First-principles data

With r²SCAN, we obtain for NbAs2 (niobium diarsenide) (C2/m) a shortest As–neighbor distance in the first coordination shell of 2.445 angstrom and a largest As–ligand distance in the first coordination shell of 3.065 angstrom.
Calculations on In4AlGaP2As4 (Cm) with HSE06 yield a shortest As–neighbor distance in the first coordination shell of 2.449 angstrom and a largest As–ligand distance in the first coordination shell of 2.650 angstrom.